First-principles data

- A-type La2O3, substitutional hafnium impurity at the lanthanum site next to a native oxygen interstitial, most favourable atomic arrangement for each defect charge: DD-r2SCAN (remark: not checked against measurements) (+/-) thermodynamic transition level above the valence band edge 2.28 eV, shift per unit pressure of the (+1/-1) defect level measured from the valence band edge, ET − EV 13 meV/GPa, pressure coefficient of EC − ε(+1/-1) -10 meV/GPa
- O dangling bond with one Ge backbond close to the interface of GeO2 on Ge(111), 5.3 angstroms inside the GeO2 (amorphous) from interface 2: DFT-HSE06 (remark: one site in one model; this method missed its lab check) isotropic part of the 17O hyperfine tensor at the atom with the largest spin, charge state 0 -35.6 MHz
- Si_Hf near the interface of amorphous SiO2 capped with orthorhombic Hf0.5Zr0.5O2(100), distance into orthorhombic Hf0.5Zr0.5O2 from interface 1: 6.3 Å, site with 7 O bonds: TASK (remark: one site in one model; involves a charge at which the stack's own anions bond to each other; the same calculation in HSE06 missed its lab check) E(+2/0) − Ev, orthorhombic Hf0.5Zr0.5O2 0.29 eV
- amorphous multicomponent oxide with In, Ga and Zn cations in a mole ratio of 10:1:1, In atom (bonded to 6 O; 2.84 Å from the defect) at interstitial H (charge +1; as a hydroxyl; nearest metals In at 2.4 Å, In at 2.6 Å, In at 2.7 Å, In at 2.8 Å and In at 3.1 Å): LAK on r2SCAN geometries (remark: such values missed their lab check, which had only other elements; a learned potential made the glass) C_Q(¹¹⁵In) 164 MHz
- WSe2, lattice W atom given an initial recoil energy, 2H polytype, coordination 6 to Se, 150-atom box at 0 K, r2SCAN+rVV10-relaxed lattice, recoil direction about 3° from [10-10], 65° away from a neighbour bond, impact parameter 1.5 Å relative to the W atom 2.9 Å ahead: r2SCAN molecular dynamics (remark: not checked against measurements; from the kinematics of one head-on collision with a free atom) minimum incident Xe ion energy to transfer the threshold displacement energy (any surviving defect) 29.2 eV, minimum incident electron energy to transfer the threshold displacement energy (any surviving defect) 1130 keV
- initially unpassivated, dimerized silicon (100) in the buckled p(2×2) structure, after adsorbing 6.8 sulfur atoms per nm², 1.18 nm² supercell: r2SCAN+rVV10 (remark: a rebuilt layer, which a real surface needn't reach; from a provisional projection) average ICOHP of the S-Si bonds for added S coordinated to 2 Si -6.27 eV, mean S-Si bond order (ICOBI) for added S bonded to 2 Si 0.92
- diffusion of Bi along the fcc Cu Σ5 (210)[001] symmetric tilt GB: DFT-r2SCAN (remark: this method missed its lab check) E(substitutional Bi) − E(most stable Bi state there) 0.48 eV, relative energy of the substitutional Bi–vacancy pair on Cu sites, referenced to the most stable Bi state there 0.00 eV, energy of the Bi interstitial/interstitialcy relative to the lowest-energy Bi configuration there 0.66 eV
- reaction of HF with VO(OH)2–OVO(OH)2 (model compound for V2O5) that cleaves the V–O linkage in aqueous solution, microsolvated by 3 extra waters, 1 mol/L etchant, metal binds the entering ligand first: ωB97M-V/C-PCM//B3LYP-D4 (remark: this method missed its lab check; the metal has fewer neighbors than in many solids, so may react far more easily than its film; the metal may hold too few waters; ωB97M-V's barriers on metals are below measured ones; forms with a further bridge, which can be much lower, were left out) log10 of the Eyring rate constant per bond (s⁻¹) at 25 °C and 1 M etchant 0.9
- the aqueous equilibrium [Pd(H2O)4]²⁺ + Br⁻ ⇌ [PdBr(H2O)3]⁺ + H2O: ωB97M-V/SMD//B3LYP-D4 with 12 explicit outer waters (remark: this method missed its lab check; the method's mean absolute error on like measurements is 2.5 log units; a structure keeps a stray imaginary mode) log10 of the stability constant at 25 °C 5.1, standard Gibbs free energy of reaction at 25 °C -29.0 kJ mol⁻¹
- alpha-quartz SiO2, substitutional tin impurity at the silicon site next to hydrogen in an interstitial position, spin magnetic moments of 1 and 0 μB in charge states 0 and -1, respectively: HISS (remark: it has rearranged away from the named sites) mass-weighted structural difference ΔQ = (Σ mi ΔR_i²)^½ between charge states 0 and -1 8.23 amu^½ Å, largest atomic displacement between the 0 and -1 charge states 0.53 Å
- a-GaZnO (Ga:Zn = 2:1), O atom (bonded to 2 Ga and 1 Zn; 3.45 Å from the defect) at interstitial H (charge -1; as a hydroxyl; nearest metals Ga at 2.5 Å, Zn at 2.5 Å, Zn at 2.5 Å, Zn at 2.6 Å and Ga at 2.7 Å): LAK on r2SCAN geometries (remark: such values missed their lab check; a learned potential made the glass; metals trap two of the electrons; includes a lasting rearrangement of the glass) nuclear quadrupole coupling constant C_Q of ¹⁷O 5.01 MHz
- CuInP2S6-type monolayer of AgBiP2Se6 in its polar form, upward-polarized state, vertical D/ε0 field applied, sign positive up, ionic positions fixed: DFT (LDA) (remark: not checked against measurements) clamped-ion out-of-plane polarizability per unit area over ε_0 (derivative of the potential step with respect to the field) 5.59 Å
- bare Ir(111), band of the bend of OH bonded to two Ir (2 modes per cell) at the reacting site after the step H2O → OH* + H* (H2O dissociates at a bond to H), 1.0 nm² cell: DFT-PBEsol (remark: such values missed their lab check in r2SCAN+rVV10; the product may have lower forms) intensity-weighted mean harmonic frequency 756 cm⁻¹
- Pca2₁ Hf0.5Zr0.5O2 with 3.12% Ba on cation sites, compensated by vacancies on 1.56% of O sites, (001) film, +2% biaxial strain, Zr16Hf15BaO63 SQS cell, homogeneous polarization switching via Pbcm with O crossing the cation planes: DFT (LDA) (remark: not checked against measurements) energy barrier for polarization reversal 140.2 meV per formula unit, energy difference between the reversed and initial states at fixed dopant positions 0.6 meV per formula unit, ferroelectric polarization Ps along c, half of the total reversal 2P_s 65.5 μC cm⁻²
- bulk SnF4 (I4/mmm), etch reaction SnF4(s) + 3 HNMe2(g) → SnF(NMe2)3(g) + 3 HF(g): RPBE//r2SCAN+rVV10 (remark: only r2SCAN+rVV10 has a lab check's verdict) net reaction energy per atom removed 2.21 eV
- α-AlF3 (11-20) surface, ligand transfer F* + Hacac → acac* + HF, which hands acac to a top Al atom (originally bonded to 5 F), 1.39 nm² supercell: HSE06-D3(BJ)//r2SCAN+rVV10 (remark: r2SCAN+rVV10 missed its lab check on barriers; a lower path may exist; the saddle may be that of another motion) intrinsic barrier from the adsorbed state 0.89 eV, ETS relative to the separated reactants -1.38 eV, reverse barrier height referenced to the adsorbed products 0.94 eV